First-principles data

r2SCAN run on Hg5SSeTe3 (space group R3m), +2% uniaxial strain along [0001], other dimensions held finished: lowest ω_opt(Γ) (< 0 if imaginary) = 14.51 1/cm
r2SCAN run on 6H-ZnS, at 3 GPa finished: lowest ω_opt(Γ) (< 0 if imaginary) = 42.20 1/cm, average high-frequency dielectric constant = 5.431, n_avg (long-wavelength limit, mean over directions) = 2.330, double refraction (n_e − n_o) = 0.009; vs lab value: ZnS (ZnS type) at ambient pressure: electronic permittivity 5.07; ZnS (cubic, F-43m) at ambient pressure: refractive index 2.35 (at 633 nm, bulk, mean index); ZnS (wurtzite, P63mc) at ambient pressure: size of the birefringence 0.004 (single crystal, at 1400 nm)